Calculated properties

A Zn atom (bonded to 4 O; 3.95 Å from the defect) at an O vacancy holding one H (charge +1; as H on metal; the missing O was bonded to 2 Ga and 2 Zn; nearest metals Zn at 1.6 Å, Zn at 2.2 Å, Ga at 2.3 Å, Ga at 2.6 Å and Ga at 3.5 Å) in a-InGaZnO₄ cooled at a rate of 3 × 10¹² K/s was studied in r2SCAN (remark: such values missed their lab check; a learned potential made the glass), where its ⁶⁷Zn quadrupolar coupling constant C_Q equals -13.7 MHz and its ηQ equals 0.77.